Thermal expansion at 300 K, by material and method

α-MoSi2
- calculated, r2SCAN meta-GGA: 6.7 10⁻⁶/K
- measured: 8.3 10⁻⁶/K
- measured: 8.5 10⁻⁶/K (ceramic, typical value)
- measured: 8.1 10⁻⁶/K (tetragonal, ceramic, approximate)
- measured: 8.51 10⁻⁶/K (298 to 1273 K)

face-centered cubic Pt
- calculated, PET-OMAD-S (machine-learned potential): 9.477 10⁻⁶/K
- calculated, DFT (PBE): 9.535 10⁻⁶/K
- calculated, r2SCAN meta-GGA: 9.169 10⁻⁶/K
- measured: 9 10⁻⁶/K (fcc, 293 K)
- measured: 8.9 10⁻⁶/K (fcc, 293 to 313 K)

BaSi2O5 (Pnma)
- calculated, r2SCAN meta-GGA: 12 10⁻⁶/K
- measured: 14.1 10⁻⁶/K

orthorhombic Cu2GeSe3 (Imm2)
- calculated, PET-OMAD-S (machine-learned potential): 8.289 10⁻⁶/K
- calculated, DFT (PBEsol): 8.48 10⁻⁶/K
- calculated, r2SCAN meta-GGA: 12 10⁻⁶/K
- measured: 8.4 10⁻⁶/K (300 K)